Within PBEsol on rescaled r2SCAN geometries (VASP), Ge substituting for Si at the (0001) triple Shockley-type stacking fault, (5,3) in Zhdanov notation, in SiC (space group P63mc) (4H crystal, Zhdanov numbers ordered toward the Si face, Q = 0, vs. the same defect on a hexagonal bulk site) (remark: not checked against measurements) is found to have a site energy (0.9 Å from the fault's middle towards the anion face, in cubic stacking) of 0.019 eV and a site energy (1.6 Å from the fault's middle towards the cation face, in hexagonal stacking) of -0.001 eV.
Within RPBE//r2SCAN+rVV10, the reaction O(g) → O(surface) on initially clean NiAl(110) after adsorption of 17.3 O atoms per nm² (surface unit cell of 0.92 nm²) (remark: r2SCAN+rVV10 missed its lab check; a rebuilt layer, which a real surface needn't reach; r2SCAN+rVV10's magnetism here may be an artefact) is found to have a mean reaction energy (from zero up to this coverage) of -6.40 eV.